[Ziman's formula (on r2SCAN's electron-phonon coupling, with PBEsol's spin-orbit correction)] Y2BiS (R-3m), spin-orbit: if heavy: phonon-limited TCR at 300 K (r2SCAN, including any SOC correction) = 0.353 % per K
[Ziman's formula (on r2SCAN's electron-phonon coupling, with PBEsol's spin-orbit correction)] Y4Te2Se3 (P-3m1), spin-orbit: if heavy: phonon-limited TCR at 300 K (r2SCAN, including any SOC correction) = 0.345 % per K
[Ziman's formula (on r2SCAN's electron-phonon coupling, with PBEsol's spin-orbit correction)] Ac2MgCd3Al4 (P-4m2), spin-orbit: if heavy: phonon-limited TCR at 300 K (r2SCAN, including any SOC correction) = 0.364 % per K
[Ziman's formula (on r2SCAN's electron-phonon coupling, with PBEsol's spin-orbit correction)] NbO-type tungsten mononitride, spin-orbit: if heavy: phonon-limited TCR at 300 K (r2SCAN, including any SOC correction) = 0.389 % per K
[Ziman's formula (on r2SCAN's electron-phonon coupling, with PBEsol's spin-orbit correction)] ZrTa2B6 (P6/mmm), spin-orbit: if heavy: phonon-limited TCR at 300 K (r2SCAN, including any SOC correction) = 0.462 % per K
[Ziman's formula (on r2SCAN's electron-phonon coupling, with PBEsol's spin-orbit correction)] WIrPt (Imm2), spin-orbit: if heavy: phonon-limited TCR at 300 K (r2SCAN, including any SOC correction) = 0.354 % per K
[Ziman's formula (on r2SCAN's electron-phonon coupling, with PBEsol's spin-orbit correction)] Pt2AgCd (I4/mmm), spin-orbit: if heavy: phonon-limited TCR at 300 K (r2SCAN, including any SOC correction) = 0.344 % per K
[Ziman's formula (on r2SCAN's electron-phonon coupling, with PBEsol's spin-orbit correction)] Ge3Te4 (R-3m), spin-orbit: if heavy: phonon-limited TCR at 300 K (r2SCAN, including any SOC correction) = 0.342 % per K